DFT results

ZrTiIr [C2/m], Hf substituting for Zr, 1 in 12 by PBEsol (remark: doubtful: it relaxed to a cell whose proportions differ from the given one's by over 8%) → substitutional energy 0.00 eV
barium metaniobate [Pbam, no. 55], Pb substitutional on Nb, 1/8 substitution by r2SCAN → substitutional energy 9.34 eV
Z phase (CrNbN), In substitutional on Cr, 1/8 substitution by PBEsol → substitutional energy 2.63 eV
titanium cobalt nickel silicide TiCo$_{2}$NiSi$_{5}$ [P3m1, no. 156], Mn substitutional on Ti, 1/4 substitution by LDA (remark: doubtful: it includes the strain energy of another functional's geometry) → substitutional energy 1.12 eV